First-principles data

Task: estimate the r²SCAN+U+rVV10 result for C4H12N2O10P2V2 in P2_1/c, monoclinic.
Answer: average QTAIM atomic volume of N 10.0 Å³, average QTAIM atomic volume of H 4.5 Å³, average QTAIM atomic volume of V 8.0 Å³, average QTAIM atomic volume of C 7.8 Å³, average QTAIM atomic volume of P 2.7 Å³ and average QTAIM atomic volume of O 15.6 Å³

Q: What does DFT-r2SCAN give for Pt7Ca10Si3 in P6_3/mcm, hexagonal?
A: The average QTAIM atomic volume of Ca is 14.6 Å³, the average QTAIM atomic volume of Pt is 36.1 Å³ and the average QTAIM atomic volume of Si is 20.0 Å³.

Task: estimate the r²SCAN+rVV10 result for AgTl2K3Br6 in C2/m, monoclinic.
Answer: average QTAIM atomic volume of K 21.8 Å³, average QTAIM atomic volume of Tl 32.4 Å³, average QTAIM atomic volume of Ag 22.1 Å³ and average QTAIM atomic volume of Br 40.9 Å³

Task: estimate the r²SCAN+U result for LiMnPO5H in P-1, triclinic.
Answer: average QTAIM atomic volume of Li 3.1 Å³, average QTAIM atomic volume of Mn 7.9 Å³, average QTAIM atomic volume of H 1.5 Å³, average QTAIM atomic volume of P 2.8 Å³ and average QTAIM atomic volume of O 14.3 Å³